DFT results

We ran hybrid DFT (HSE06) on Sn on C's site next to a vacancy of C in C (Fd-3m) (charge -1, spin 1/2, about C2h symmetry, nucleus: C with 3 C at 1.51 Å and 1 Sn at 2.08 Å, 2.84 Å from the atom with the most spin, mean of 2 alike) and found that its principal ¹³C hyperfine coupling constant of smallest magnitude is -8.95 MHz, its ¹³C hyperfine tensor eigenvalue with the second-largest absolute value is -9.28 MHz, its ¹³C hyperfine principal value Azz (largest in magnitude) is -12.1 MHz and its part of the ¹³C hyperfine constant a_iso due to core-electron spin polarization is 1.20 MHz.